With dielectric-dependent r²SCAN hybrid on r²SCAN geometries, we obtain for the 90° Shockley partial in AlP (F-43m) (Burgers vector 1/6⟨112⟩, line along ⟨110⟩, glide plane (111), core structure: glide set, with the single-period reconstruction, dipole array with cores 19 Å apart) (remark: the same calculation in r2SCAN missed its lab check; the cell has little or no gap, so it may not be converged) a relative core energy ΔE_core (vs the r2SCAN ground-state core, mean of Al and P cores) of 0.045 eV/Å.